Calculated properties

When an O atom (bonded to 1 In and 2 Ga; 2.68 Å from the defect) at interstitial H (charge -1; as a hydroxyl; nearest metals Ga at 2.4 Å, Ga at 2.5 Å, In at 2.5 Å, Ga at 3.3 Å and Ga at 3.5 Å) in amorphous phase of In-Ga-Zn-O with 1:4:1 cation stoichiometry is calculated with HSE06 on r²SCAN geometries (remark: such values missed their lab check; a learned potential made the glass; the structure isn't a minimum in HSE06; metals trap two of the electrons, and in HSE06 such forms are almost never as stable as charge +1; includes a lasting rearrangement of the glass), the NQCC C_Q for ¹⁷O is 5.56 MHz. We ran r²SCAN on HSE06 geometries on a Ni atom occupying a Zr lattice site in monoclinic ZrO2 (P21/c, #14) (charge -2, spin 1, about C1 symmetry, nucleus: O with 3 Zr at 2.11 to 2.21 Å and 1 Ni at 2.21 Å, 2.21 Å from the atom with the most spin) and found that its oxygen-17 quadrupole coupling constant (QCC) is -1.42 MHz and its spin density integrated over the atom's Voronoi cell is 0.033 electrons. When the Cd–Cd complex (Cd_In–Cd_In) in zinc-blende InP (charge -1, spin 1/2, about C2v symmetry, nucleus: In with 4 P at 2.55 to 2.56 Å, 10.54 Å from the atom with the most spin, mean of 2 alike) is calculated with HSE06 (remark: probably depends on the cell's size; rough, as it's sensitive to the k-mesh; the isotropic part lacks core polarization), the smallest-magnitude principal value of the ¹¹⁵In hyperfine tensor is -16.3 MHz, the intermediate-magnitude principal value of the ¹¹⁵In hyperfine tensor is -22.3 MHz and the principal ¹¹⁵In hyperfine coupling constant of largest magnitude is -22.5 MHz. When a vanadium atom occupying a Si lattice site in 4H-SiC (P63mc, #186) (most stable geometry for each charge state) is calculated with r²SCAN (remark: not checked against measurements), the P_min (q = 0), lowest principal value of the elastic dipole tensor P_ij (P > 0 for expansion) is 3.1 eV, the median of the three elastic dipole tensor eigenvalues for the defect with charge 0 (positive when the crystal tends to expand) is 5.4 eV and the largest principal value of the elastic dipole tensor in charge state 0 (positive for lattice expansion) is 7.7 eV. We ran r²SCAN ΔSCF on r²SCAN+rVV10 geometries on a C atom (bonded to H, 2 C and Ru; C-C 1.42 Å, C-Ru 2.20 Å; one of 6 alike) of intact adsorbed (benzene)(1,3-cyclohexadiene)ruthenium on uncovered (0001) face of cobalt (adsorbate coverage of 1.19 per nm²) (remark: not checked against measurements; partly dissociated, with a bond stretched by over 18%; a charge-transfer final state, so the main line may lie higher) and found that its core-level C 1s binding-energy shift (relative to C bonded to H, 2 C and Ru in gaseous Ru(C6H6)(chd), a mean over 6 such atoms, after adding the adsorbate-free surface's work function) is -0.31 eV and its final-state (screening) part of the C 1s shift (relative to C bonded to H, 2 C and Ru in gaseous Ru(C6H6)(chd), a mean over 6 such atoms, after adding the adsorbate-free surface's work function) is -1.99 eV. We ran r²SCAN+rVV10 on the band of the N-C stretch of CH2 bonded to C and N (mixed with the N-C stretch of CH3 bonded to N; the higher in wavenumber of 2 such; 3 modes per cell) at the reacting site after the step Si-H* + Hf(NEtMe)4 → Si-Hf(NEtMe)3* + HNEtMe on Si0.5Ge0.5(100)-(2×1) at 1 ML H coverage (one H on each dimer atom) (A_cell = 1.2 nm²) (remark: one random arrangement of the alloy; the product may have lower forms) and found that its average interatomic distance in the bonds that stretch is 1.453 Å, its Cartesian harmonic force constant k coupling the two atoms along their bond is 19.1 eV/Å² and its contribution of the assigned motion to the band is 40 %. We ran rev-vdW-DF2 on Ru(CO)4 adsorbed on Ru(0001) precovered with 7.9 CO per nm² (1.02 nm² cell) (remark: a ligand is bound by another atom than usual) and found that its shortest bond between an Ru atom of the adsorbate and an Ru atom of the surface is 2.72 Å, its shortest C-Ru distance (adsorbate C, surface Ru) is 2.03 Å, its r(Ru–O) within the adsorbate is 2.34 Å, its longest C-O bond length in the adsorbate is 1.23 Å and its longest Ru-C bond length in the adsorbate is 1.95 Å. We ran HSE06//r²SCAN+rVV10 on reconstructed hydroxylated tetragonal SrTiO3(001) with SrO termination, μ2-OH bridging two Sr plus lattice OH, after substitution of 1.7 OH/nm² by F (A = 1.21 nm² per surface cell) and found that its E_vac(modified) − E_vac(unmodified), each relative to the potential deep in the slab is 0.57 eV.